DFT results

clean Ag(111) surface, C atom (in C2H5Zn; bonded to 3 H and C) of the adsorbed product of the step ZnEt2 → ZnEt* + Et*, coverage = 0.87/nm2
functional: RPBE ΔSCF on r2SCAN+rVV10 geometries
remark: not checked against measurements; the product may have lower forms; a charge-transfer final state, so the main line may lie higher
core-level C 1s binding-energy shift (relative to C bonded to 3 H and C in gaseous ZnEt2, after adding the adsorbate-free surface's work function): -1.53 eV

amorphous InGaZnO4 with 6.9 OH per nm², C atom (bonded to 3 H and C) of intact adsorbed Pt(MeCp)Me3, coverage 0.86 per nm²
functional: HSE06 ΔSCF on r2SCAN+rVV10 geometries
remark: not checked against measurements; one small patch, and a learned potential made the glass; the surface is metastable, as it has a lower form; partly dissociated, with a bond stretched by over 18%; a bond of the surface opens
core-level C 1s binding-energy shift (relative to C bonded to 3 H and C in gaseous Pt(MeCp)Me3): -1.07 eV

Mo(110), with half a layer of O in threefold hollows (2×1), C atom (bonded to 2 F, and to 2 Mo of the surface) of intact adsorbed CF2, coverage 0.89 per nm²
functional: r2SCAN ΔSCF on r2SCAN+rVV10 geometries
remark: not checked against measurements
core-level C 1s binding-energy shift (relative to C bonded to 2 F in gaseous CF2, after adding the adsorbate-free surface's work function): -7.09 eV
initial-state part of the C 1s shift (relative to C bonded to 2 F in gaseous CF2, after adding the adsorbate-free surface's work function): -1.25 eV
final-state (screening) part of the C 1s shift (relative to C bonded to 2 F in gaseous CF2, after adding the adsorbate-free surface's work function): -5.84 eV

clean (100) surface of TiN, C atom (in C11H10Co2O5; bonded to 2 C and 2 Co) of the adsorbed product of the step CCTBA → CO* + C11H10Co2O5* (CCTBA dissociates at its Co-C bond), coverage = 0.86/nm2
functional: r2SCAN ΔSCF on r2SCAN+rVV10 geometries
remark: not checked against measurements; the product may have lower forms; a charge-transfer final state, so the main line may lie higher
core-level C 1s binding-energy shift (relative to C bonded to 2 C and 2 Co in gaseous CCTBA, after adding the adsorbate-free surface's work function): -3.21 eV
final-state (screening) part of the C 1s shift (relative to C bonded to 2 C and 2 Co in gaseous CCTBA, after adding the adsorbate-free surface's work function): -1.57 eV

bare Au(111), C atom (in C3H9Si; bonded to 3 H and Si; one of 3 alike) of the adsorbed product of the step SiMe3(NMe2) → SiMe3* + NMe2*, coverage 0.86 per nm²
functional: r2SCAN ΔSCF on r2SCAN+rVV10 geometries
remark: not checked against measurements; the real surface's full reconstruction is left out; the product may have lower forms
core-level C 1s binding-energy shift (relative to C bonded to 3 H and Si in gaseous SiMe3(NMe2), after adding the adsorbate-free surface's work function): -0.92 eV
initial-state part of the C 1s shift (relative to C bonded to 3 H and Si in gaseous SiMe3(NMe2), after adding the adsorbate-free surface's work function): 1.11 eV
final-state (screening) part of the C 1s shift (relative to C bonded to 3 H and Si in gaseous SiMe3(NMe2), after adding the adsorbate-free surface's work function): -2.03 eV

OH-terminated m-HfO2(-111) (terminal OH: 2.3 nm⁻², bridging OH: 2.3 nm⁻²), C atom (in C8H18HfO2; bonded to O and 3 C; one of 2 alike) of the adsorbed product of the step O-H* + O-Hf(OtBu)3* → (O)2Hf(OtBu)2* + tBuOH (earlier: Hf(OtBu)4 binds at O-H and loses OtBu as tBuOH), coverage = 0.76/nm2
functional: r2SCAN ΔSCF on r2SCAN+rVV10 geometries
remark: not checked against measurements; the product may have lower forms
core-level C 1s binding-energy shift (relative to C bonded to O and 3 C in gaseous Hf(OtBu)4): -0.41 eV
initial-state part of the C 1s shift (relative to C bonded to O and 3 C in gaseous Hf(OtBu)4): 0.56 eV
final-state (screening) part of the C 1s shift (relative to C bonded to O and 3 C in gaseous Hf(OtBu)4): -0.97 eV

AlN(10-10) fully covered with Al-OH and N-H groups (one OH per top Al, one H per top N), C atom (bonded to 3 H and Ga; one of 3 alike) of intact adsorbed GaMe3, coverage = 1.08/nm2
functional: PBEsol ΔSCF on r2SCAN+rVV10 geometries
remark: not checked against measurements; the surface is metastable, as it has a lower form
core-level C 1s binding-energy shift (relative to C bonded to 3 H and Ga in gaseous GaMe3): -1.73 eV

hydroxylated α-Al2O3(0001) surface with 15.3 bridging OH groups per nm², C atom (in C10H14IrO4; bonded to 3 H and C; C-C 1.52 Å; one of 2 alike) of the adsorbed product of the step O-H* + Ir(acac)3 → O-Ir(acac)2* + Hacac, coverage = 0.73/nm2
functional: PBEsol ΔSCF on r2SCAN+rVV10 geometries
remark: not checked against measurements; the product may have lower forms
core-level C 1s binding-energy shift (relative to C bonded to 3 H and C in gaseous Ir(acac)3): -1.39 eV

silanol-terminated SiO2 (α-cristobalite, (101) face) with 4.9 single ≡Si–OH sites per nm², C atom (in C7H9O3Ru; bonded to 3 H and C) of the adsorbed product of the step O-Ru(EtCp)* + O3 → O-Ru(EtCpO3)* (earlier: Ru(EtCp)(dmpd) binds at O-H and loses dmpd as Hdmpd; dmpd = 2,4-dimethylpentadienyl), coverage = 0.61/nm2
functional: r2SCAN ΔSCF on r2SCAN+rVV10 geometries
remark: not checked against measurements; the product may have lower forms
core-level C 1s binding-energy shift (relative to C bonded to 3 H and C in gaseous Ru(EtCp)(dmpd), 1.52 Å from its heavy neighbour): -0.32 eV
initial-state part of the C 1s shift (relative to C bonded to 3 H and C in gaseous Ru(EtCp)(dmpd), 1.52 Å from its heavy neighbour): 0.30 eV
final-state (screening) part of the C 1s shift (relative to C bonded to 3 H and C in gaseous Ru(EtCp)(dmpd), 1.52 Å from its heavy neighbour): -0.62 eV

(-111)-oriented monoclinic ZrO2 after surface hydroxylation (4.5 × 10¹⁴ OH/cm² in bridging sites), C atom (bonded to 3 H and C) of intact adsorbed RuCpEt(CO)2, coverage = 0.75/nm2
functional: HSE06 ΔSCF on r2SCAN+rVV10 geometries
remark: not checked against measurements
core-level C 1s binding-energy shift (relative to C bonded to 3 H and C in gaseous RuCpEt(CO)2): -0.28 eV

bare cubic TaN(100), distorted, C atom (bonded to 3 H and S) of intact adsorbed MeSH, coverage 0.65 per nm²
functional: r2SCAN ΔSCF on r2SCAN+rVV10 geometries
remark: not checked against measurements; the thin slab distorts; the surface is metastable, as it has a lower form; the slab is probably too thin, so it may be 0.4 eV off
core-level C 1s binding-energy shift (relative to C bonded to 3 H and S in gaseous MeSH, after adding the adsorbate-free surface's work function): -2.11 eV
initial-state part of the C 1s shift (relative to C bonded to 3 H and S in gaseous MeSH, after adding the adsorbate-free surface's work function): 0.87 eV
final-state (screening) part of the C 1s shift (relative to C bonded to 3 H and S in gaseous MeSH, after adding the adsorbate-free surface's work function): -2.98 eV

hydroxylated hexagonal La2O3(0001) with a surface OH concentration of 10.0 × 10¹⁴ cm⁻², C atom (in C6H17N2OZr; bonded to 3 H and N; one of 2 alike) of the adsorbed product of the step O-Zr(NEtMe)3* + H2O → O-Zr(NEtMe)2(OH)* + HNEtMe (earlier: Zr(NEtMe)4 binds at O-H and loses NEtMe as HNEtMe), coverage = 0.83/nm2
functional: HSE06 ΔSCF on r2SCAN+rVV10 geometries
remark: not checked against measurements; one of several forms of this termination; the surface is metastable, as it has a lower form; the product may have lower forms; a little less sure, as it converged slowly
core-level C 1s binding-energy shift (relative to C bonded to 3 H and N in gaseous Zr(NEtMe)4, a mean over 4 such atoms): -1.52 eV

clean Rh(111) surface, C atom (in CH3Al; bonded to 3 H and Al) of the adsorbed product of the step AlMe2* → AlMe* + Me* (earlier: AlMe3 monomer dissociates at its bond to Me), coverage = 1.01/nm2
functional: r2SCAN ΔSCF on r2SCAN+rVV10 geometries
remark: not checked against measurements; the product may have lower forms
core-level C 1s binding-energy shift (relative to C bonded to 3 H and Al in gaseous AlMe3, after adding the adsorbate-free surface's work function): -0.82 eV
initial-state part of the C 1s shift (relative to C bonded to 3 H and Al in gaseous AlMe3, after adding the adsorbate-free surface's work function): 1.22 eV
final-state (screening) part of the C 1s shift (relative to C bonded to 3 H and Al in gaseous AlMe3, after adding the adsorbate-free surface's work function): -2.04 eV

clean Co(0001) surface, C atom (bonded to 2 H and 2 C; one of 2 alike) of intact adsorbed butanal, coverage = 1.19/nm2
functional: r2SCAN ΔSCF on r2SCAN+rVV10 geometries
remark: not checked against measurements; the hole is probably overscreened in this small cell; a charge-transfer final state, so the main line may lie higher
core-level C 1s binding-energy shift (relative to C bonded to 2 H and 2 C in gaseous butanal, a mean over 2 such atoms, after adding the adsorbate-free surface's work function): -1.11 eV
final-state (screening) part of the C 1s shift (relative to C bonded to 2 H and 2 C in gaseous butanal, a mean over 2 such atoms, after adding the adsorbate-free surface's work function): -1.83 eV

SiO2 on the polar faces of 4H-SiC (model 4), C atom (bonded to 1 C at 1.64 Å and 3 Si at 1.90 to 1.94 Å; 1.7 Å from the defect's centre; 1.3 Å into the 4H-SiC from the interface at the Si face (0001) of 4H-SiC) at a regular C-C bond with added F (charge -1; 0.2 Å into the 4H-SiC from the interface at the Si face (0001) of 4H-SiC) in a stack
functional: r2SCAN ΔSCF on HSE06 geometries
remark: atoms' shifts narrowly missed their lab check; one small model of the interface; the passivant doesn't stay bonded at the defect
core-level C 1s binding-energy shift (relative to the same atom without the defect): -0.45 eV

bare C54-phase TiSi2(001), C atom (bonded to 3 H and N) of intact adsorbed MeNH2, coverage = 0.64/nm2
functional: PBEsol ΔSCF on r2SCAN+rVV10 geometries
remark: not checked against measurements; the thin slab distorts; the surface is metastable, as it has a lower form
core-level C 1s binding-energy shift (relative to C bonded to 3 H and N in gaseous MeNH2, after adding the adsorbate-free surface's work function): -1.23 eV